First-principles data

CoCp(CO)2 adsorbed on Si-terminated CoSi2(111) precovered with 2.0 (Cp) per nm² (surface cell area 1.49 nm²) was studied in optB88-vdW//rev-vdW-DF2 (remark: the same calculation in rev-vdW-DF2 missed its lab check on clean surfaces; the search may have missed a lower arrangement of the layer), where its adsorption energy (negative if bound) equals -1.36 eV and its change in adsorption energy from the clean surface (positive if weaker) equals -0.03 eV.
Within PBEsol on HSE06 geometries, O replacing C complexed with S replacing C in 4H-carborundum (4H polytype, charge +1, spin 1/2, on the hexagonal site of C and the hexagonal site of C, about C1 symmetry, nucleus: Si with 3 C at 1.83 to 1.85 Å and 1 S at 2.17 Å, 4.55 Å from the atom with the most spin) (remark: probably depends on the cell's size; sensitive to the k-mesh; rough, as it's sensitive to the k-mesh; the isotropic part lacks core polarization) is found to have an isotropic ²⁹Si hyperfine coupling a of -50.3 MHz and an axial ²⁹Si hyperfine coupling b (A∥ = a + 2b) of -1.07 MHz.
Within CCSD(T)//ωB97X-D3(BJ), the ligand redistribution HfHI₃(g) + SiH₄(g) → HfH₂I₂(g) + SiH₃I(g) (remark: not checked against measurements) is found to have a reaction enthalpy at 298 K of 131.4 kJ/mol.
The reaction O-P(NMe2)2* + H2O → O-P(NMe2)(OH)* + HNMe2 (co-reactant's ligand exchange; following O-H* + P(NMe2)3 → O-P(NMe2)2* + HNMe2; the grafted P is bonded to one O of the surface) on hydroxylated α-cristobalite SiO₂(101) (single silanols, 4.9 OH/nm²) (1.63 nm² supercell) was studied in r²SCAN+rVV10, where its highest occupied level of the slab (after the step, with any gaseous product gone, relative to vacuum) equals -6.18 eV, its lowest unoccupied level of the slab (after the step, with any gaseous product gone, relative to vacuum) equals -1.04 eV and its change in the cell's outward dipole (after the step, with any gaseous product gone, from the surface before the step) equals -0.07 e Å.
Within LAK on r²SCAN geometries, an O atom (bonded to 3 Ga at 1.82 to 1.92 Å) (the higher in coupling of 2 such) in non-crystalline In-Ga oxide of metal composition In:Ga = 1:5 (defect-free, melt-quenched sample 8) (remark: such values missed their lab check; a learned potential made the glass) is found to have a quadrupole coupling C_Q of ¹⁷O of 4.91 MHz.
Within HSE06, Cu on Zn's site next to interstitial Li in wurtzite ZnO in P63mc (charge +1, spin 1/2, about C1 symmetry) is found to have a net spin on all the Cu atoms of 0.77 electrons, a net spin on all the Li atoms of 0.00 electrons, a net spin on all the O atoms of 0.22 electrons and a net spin on all the Zn atoms of 0.01 electrons.
Within r²SCAN+rVV10 with PBEsol's Born charges and ε∞, rutile TiO2 with 2 Sc for Ti and 1 Mo for Ti in 16 formula units (lowest arrangement found, stress-free, space group Fmm2, the ideal rutile cell's axes a ≤ b, single domain at 0 K and fixed strain) (remark: this method missed its lab check; the rutile cell can't hold a distortion that may lower it; functionals give different space groups; the cell is polar, so this may be a frozen ferroelectric's response; undoped rutile TiO2 comes out much too soft) is found to have a permittivity between fields of ±1 MV/cm (along c) of 262, a polarization induced by 1 MV/cm (along c) of 23.10 μC/cm² and an energy density stored at 1 MV/cm (along c) of 8.58 J/cm³.
Within transition-state theory with Eckart tunneling on r²SCAN-D4//ωB97X-D3(BJ), the gas-phase oxidative addition MoCl4 + Cl2 → MoCl6 (remark: the same calculation in ωB97M-V missed its lab check on rates; needs a change of spin, so may be far slower; may be far slower at low pressure; a path in another spin may be far faster) is found to have a log10 of the rate constant in cm³ molecule⁻¹ s⁻¹ (100 °C, triplet path, high-pressure limit) of -18.2, a log10 of the rate constant in cm³ molecule⁻¹ s⁻¹ (200 °C, triplet path, high-pressure limit) of -17.2, a log10 of the rate constant in cm³ molecule⁻¹ s⁻¹ (300 °C, triplet path, high-pressure limit) of -16.4 and a log10 of the rate constant in cm³ molecule⁻¹ s⁻¹ (400 °C, triplet path, high-pressure limit) of -15.9.
the hydrolytic cleavage of the Si-O bond in aqueous Si(CH₃)(OH)₂-OSiH₃ (a cluster representing a low-k OSG dielectric) (associative route in pure H₂O, 2 explicit waters in addition to the reactants) was studied in ωB97M-V/SMD//B3LYP-D4 (remark: this method missed its lab check), where its Gibbs energy of the reactant complex relative to the separated reactants (25 °C) equals 15.6 kJ/mol, its Gibbs energy of the first transition state relative to the separated reactants (Si-O forms and 2 H transfers, 25 °C) equals 111.7 kJ/mol, its Gibbs energy of the first intermediate relative to the separated reactants (adduct, 25 °C) equals 111.1 kJ/mol, its Gibbs energy of the second intermediate relative to the separated reactants (adduct, 25 °C) equals 56.6 kJ/mol, its Gibbs energy of the third transition state relative to the separated reactants (Si-O breaks and 3 H transfers, 25 °C) equals 116.5 kJ/mol and its Gibbs energy of the product complex relative to the separated reactants (25 °C) equals 28.6 kJ/mol.
Within HSE06 on r²SCAN+rVV10 geometries, layered hexagonal AlN alloyed with Ca and Hf (16.7% and 16.7% of the cation sublattice, respectively), flat layers imposed (epitaxially strained to the (0001) plane of the wurtzite phase at 0% biaxial strain, single Al₃₂Ca₈Hf₈N₄₈ SQS) (remark: this method missed its lab check) is found to have a calculated band gap (counting any defect levels) of 1.92 eV.
An In atom (neighbours O at 2.10, 2.13, 2.14, 2.14 and 2.15 Å; nearest metal Zn at 3.07 Å; 4.04 Å from the defect) at an O vacancy with one H 2.6 Å away (charge 0; as H on metal; the missing O was bonded to 3 In and 1 Zn; the metals nearest to the vacant site are In at 1.8 Å, Zn at 1.9 Å, In at 2.2 Å, In at 2.7 Å and In at 3.4 Å) in non-crystalline In-Zn oxide of metal composition In:Zn = 2:1 was studied in r2SCAN (remark: a learned potential made the glass; the structure isn't a minimum in HSE06; it may ionize in a larger cell; this form is never the stable one in HSE06), where its net s spin on the atom (in its PAW sphere) equals 0.003 electrons, its net p spin on the atom (in its PAW sphere) equals 0.000 electrons and its net d spin on the atom (in its PAW sphere) equals 0.001 electrons.
Within rev-vdW-DF2 on r²SCAN+rVV10 geometries, the reaction Mg-O + HCl → Mg-Cl + H-O of one molecule with one Mg-O bond in MgSiO₃ in the amorphous state (a single bond of length 3.71 Å selected for low TS energy, target Mg bound to 5 O, departing O bound to 2 Si plus 1 Mg at 66°, 116° and 143° from the bond) (remark: the same calculation in r2SCAN+rVV10 missed its lab check on reaction energies; a learned potential made the glass; other bonds change too; the search is unsure in glasses with a metal; the molecule falls apart with no barrier; the attacked bond doesn't fully break; counted from a lower form of the glass) is found to have a reaction energy (from the free gas and the empty glass, negative if favourable) of -0.65 eV.